{"formula": "rhombohedral PrInTe2", "sg": "#166", "xc": "r2SCAN+rVV10", "bulk modulus [GPa]": 31}
{"formula": "orthorhombic Sb(BF4)F4", "sg": "#63", "xc": "r²SCAN", "bulk modulus [GPa]": 8}
{"formula": "orthorhombic CrMn2AlB4", "sg": "#47", "xc": "r²SCAN", "bulk modulus [GPa]": 150}
{"formula": "trigonal CdSn2Te3", "sg": "#164", "xc": "r2SCAN+rVV10", "bulk modulus [GPa]": 50}